Computed values

Calculations on Be_Ga–Be_Ga in wurtzite gallium mononitride (charge -1, Cs symmetry, local vibrational mode: the 5th highest of 9, in a phonon gap) with DFT (r2SCAN) yield a proportion of the vibrational mode's kinetic energy carried by the defect Be with the larger separation from its closest N of 0.28, a fractional contribution to the kinetic energy of the mode from one nitrogen atom located 1.80 Å from the defect beryllium of 0.23, a fractional contribution to the kinetic energy of the mode from one nitrogen atom located 1.81 Å from the defect beryllium of 0.23, a fractional contribution to the kinetic energy of the mode from one nitrogen atom located 1.77 Å from the defect beryllium of 0.03, a fractional contribution to the kinetic energy of the mode from one nitrogen atom located 1.84 Å from the defect beryllium of 0.02 and an angle between the c axis and the displacement of the defect Be atom farther from its nearest N of 89 degrees.
With PBEsol on HSE06 geometries, we obtain for the Ru_Si defect in 4H-carborundum (4H polytype, charge +1, spin 1/2, on the hexagonal site of Si, about C1 symmetry, nucleus: Ru with 4 C at 1.95 to 1.97 Å, part of the defect and with the most spin) (remark: not checked against measurements; sensitive to the k-mesh; rough, as it's sensitive to the k-mesh; the sign means little, as η is near 1) a ¹⁰¹Ru nuclear quadrupole coupling constant e²qQ/h of -142 MHz.